Calculated properties

F-decorated N dangling bond with two Si neighbours near the interface of Si3N4 on the polar surfaces of GaN, 5.4 Å into the amorphous Si3N4 from interface 1, the Ga face, (0001), of GaN against Si3N4 by HSE06 (remark: one site in one model; the site was built around H, so may be tight; a lower structure may be missing; the passivant doesn't stay bonded at the defect; the defect moves or rebonds away from this site; not checked against measurements) → passivation energy ΔE_pass w.r.t. molecular F2 at EF − E_VBM = Eg/2 in GaN (< 0 if exothermic) -2.08 eV, HF-based passivation reaction energy with 1/2 H2 by-product (negative if exothermic), Fermi energy at mid-gap of GaN 0.83 eV
O-site C with added F close to the a-HfO2/a-InGaZnO4 interface, 6.1 Å into the amorphous InGaZnO4 from interface 1 by HISS (remark: one site in one model; includes a wider rearrangement of the stack; an unsure charge correction; not checked against measurements) → reaction energy of passivation with F2 as the atomic reservoir, EF at midgap of amorphous InGaZnO4 (negative if exothermic) -2.17 eV, reaction energy for passivating the defect with HF and liberating 1/2 H2, Fermi level at the middle of the amorphous InGaZnO4 band gap (exothermic negative) 0.87 eV